Simulation summary

Compound	Space group	Case	Method	Computed band gap [eV]	observed
YSO	Cmce	-	HISS	2.7	-
tetragonal SrCu2O2	I41/amd, #141	-1% axial strain in the [001] direction	PBEsol+D3	1.6	unstrained SrCu2O2 (tetragonal, I41/amd): optical gap 3.3 eV (direct, approximate)
In3GaSe2S2	R3m	-	optB88-vdW	0.4	-
Sc6Si2GeSe3	C2/m	-	r2SCAN	0.0	-